We ran rev-vdW-DF2//r²SCAN+rVV10 on the reaction [C5H7O2]* + MoCl5 → Cl* + [C5H7O2]MoCl4* at a full inhibitor layer of acetylacetone (enol) (bound by Hacac + OH* → C5H7O2* + H2O; 3.3 per nm²) on amorphous HfO2 with 6.7 OH per nm² (1.19 nm² cell) (remark: not checked against measurements; an electron may have moved between the precursor and the surface; one patch of a glass that a learned potential made; the adsorbed precursor is ionized, so this holds only at about one per cell) and found that its activation energy from the adsorbed state is 1.56 eV.